With PET-OMat-S (machine-learned potential), we obtain for PdOsP (#216) (remark: without LO-TO splitting) a highest zone-center phonon frequency of 314 cm-1.
Calculations on VTiCSi (#25) with PET-MAD-S 1.6 (machine-learned potential) (remark: doubtful: the cell is unstable against strain in DFT) yield a bulk modulus of 156 GPa.
With HSE06, we obtain for Al<sub>3</sub>ScO<sub>6</sub> (#187) a formation energy of -3.01 eV/atom.
With GGA-PBEsol, we obtain for Cu2SiS2Se (Imm2) an elastic Debye temperature of 355.1 K.
With GGA-PBEsol, we obtain for AgMgCl<sub>3</sub> (#162) (biaxially strained by +2.4% in the (11-20) plane, cell otherwise fixed) (remark: without LO-TO splitting) a highest zone-center phonon frequency of 292 cm-1.
With MACE-MPA-0 (machine-learned potential), we obtain for Co<sub>2</sub>Mn<sub>2</sub>YLaSb<sub>4</sub> (#21) (remark: doubtful: it relaxed to a cell whose proportions differ from the given one's by over 8%) a volume of 21.0 Å³/atom.
With PET-OMat-S+D3(BJ) (machine-learned potential), we obtain for Ga<sub>3</sub>AlSe<sub>8</sub> (#1) a formation energy of -0.44 eV/atom.
With r²SCAN+D3(BJ), we obtain for Li<sub>2</sub>SiSeS<sub>2</sub> (#9) a volume of 20.2 Å³/atom.